First-principles data

Within DFT-PBEsol, the (11-20) facet of Ge2SiC in R3m, rhombohedral (8.8 Å thin film) (remark: doubtful: it includes the strain energy of another functional's geometry) is found to have a surface energy σ of 0.85 J m⁻². Experimentally, SiO2 (quartz, P3121) has a mean surface energy of 0.78 J/m² (powder). Within DFT-PBEsol, the (0001) facet of quartz (silica) in P3221, trigonal (9.1 Å thin film) is found to have a surface energy σ of 2.34 J m⁻². The neutral silicon self-interstitial in ordered Sn0.25Ge0.125Si0.625 in P-42m, tetragonal (32-atom host supercell) was studied in DFT-r2SCAN, where its maximum atomic displacement in the host lattice equals 0.063 Å. Within vdW-DF-cx, Ti substituting for Zr in ZrTa2C3 in P-3m1 (1 in 4) is found to have an electronic density of states near the Fermi level (within about 0.4 eV) of 0.311 states/eV per atom. In the lab, Au (Fm-3m) shows a shear modulus of 28.5 GPa (polycrystal, hard drawn), a Young's modulus of 78 GPa (fcc), a C11 of 186 GPa (fcc, single crystal, 298 K), a C12 of 163.8 GPa (fcc, single crystal, 298 K, adiabatic) and a C44 of 42 GPa (cubic, single crystal, 296.5 K). Within DFT-PBE, Au (gold) in Fm-3m, cubic is found to have an electronic density of states near the Fermi level (within about 0.4 eV) of 0.312 states/eV per atom, a VRH shear modulus G of 18.61 GPa, a Young's modulus (Voigt–Reuss–Hill average) of 53.47 GPa, an elastic stiffness c11 of 155.1 GPa, an elastic stiffness c12 of 133.1 GPa and an elastic stiffness c44 of 26.46 GPa. Within DFT-r2SCAN, a sheet of GeSSe in P3m1 (3 layers) (remark: doubtful: the smearing may have much effect on the result) is found to have an electron affinity (EA) of 6.24 eV. Within DFT-PBE, a neutral Ge vacancy in Zn2SnGeO6 in R3 (40-atom cell, from the pure elements) is found to have a formation enthalpy of 9.97 eV. Ti5VN6 in C2/m, monoclinic was studied in DFT-r2SCAN, where its volume per atom equals 9.4 A^3/atom. Nb2CN in C2/m, monoclinic was studied in DFT-PBE, where its separation of the closest pair of atoms equals 2.152 Å. In2PBr in Pmn21 was studied in HSE06@PBE, where its calculated direct gap Eg,dir equals 1.716 eV. The (100) surface of Pb2SSe in P4/nmm (4.3 Å film) was studied in DFT-r2SCAN, where its electron affinity (EA) equals 3.08 eV. Within DFT-PBEsol, a gallium substitutional on aluminum in IrCoAl2 in P4/mmm, tetragonal (12.5% Ga substitution) is found to have a lattice parameter a of 2.926 Å, a c of 5.791 Å, a ⟨d⟩ from the doped site to its 14 NNs of 2.697 Å and a relative change in mean atomic volume of 0.282 %.